Crystal  Symmetry  Theory  Result
NaAgC2O6  R-3, rhombohedral  r²SCAN  net magnetization 0.21 T
K4Cr2O7  C2  r²SCAN+U  net magnetization 0.11 T
MnZn2AgS4  I-42m, tetragonal  r²SCAN  net magnetization 0.28 T; electron spin polarisation at ε_F 100 %
Tl3CrSe4  I-43m  r²SCAN+rVV10  net magnetization 0.052 T; electron spin polarisation at ε_F 100 %
PuLa3Cs3O8  R-3m, rhombohedral  r²SCAN+U  net magnetization 0.14 T
RuMnNa2O6  P2_1/c, monoclinic  r²SCAN+U  net magnetization 0.12 T; electron spin polarisation at ε_F -77 %
Tl3Ce2PaS6  C2/m  r²SCAN+rVV10  net magnetization 0.14 T; electron spin polarisation at ε_F 100 %
ZnRh5  Cmmm, orthorhombic  r²SCAN  net magnetization 0.073 T; electron spin polarisation at ε_F 0.0 %
RhNi8S8  Fm-3m, cubic  r²SCAN  net magnetization 0.17 T; electron spin polarisation at ε_F 55 %
Pd11V  Cmmm, orthorhombic  r²SCAN  net magnetization 0.015 T; electron spin polarisation at ε_F -25 %
Zn2PuP2  P-3m1, trigonal  r²SCAN  net magnetization 0.74 T; electron spin polarisation at ε_F 59 %
CrV12Ge3  Pmmm, orthorhombic  r²SCAN  net magnetization 0.058 T; electron spin polarisation at ε_F -16 %
Zr4Co3Si  Pm  r²SCAN  net magnetization 0.048 T; electron spin polarisation at ε_F -9 %
InPdCa2O6  P2_1/c, monoclinic  r²SCAN  net magnetization 0.095 T; electron spin polarisation at ε_F -83 %
FeYSbO6  P312, trigonal  r²SCAN+U  net magnetization 0.42 T
BiSn5Y8  I-4, tetragonal  r²SCAN  net magnetization 0.026 T; electron spin polarisation at ε_F 69 %
UKRbBr6  P-31c, trigonal  r²SCAN+U  net magnetization 0.061 T
Rh2La7Ge2  Imm2, orthorhombic  r²SCAN  net magnetization 0.055 T; electron spin polarisation at ε_F 13 %
CuCe2CsS4  Cmcm, orthorhombic  r²SCAN+rVV10  net magnetization 0.056 T
Al2Ce  Fd-3m, cubic  r²SCAN  net magnetization 0.20 T; electron spin polarisation at ε_F 39 %
CoAu2(CN)8·8H2O  P-1, triclinic  r²SCAN+rVV10  net magnetization 0.069 T
CuLa2  I4/mmm, tetragonal  r²SCAN  net magnetization 0.16 T; electron spin polarisation at ε_F -8 %
Ga6NiCo5  Cmmm, orthorhombic  r²SCAN  net magnetization 0.001 T; electron spin polarisation at ε_F 3 %
MnZrC  P-62m, hexagonal  r²SCAN  net magnetization 0.81 T; electron spin polarisation at ε_F 62 %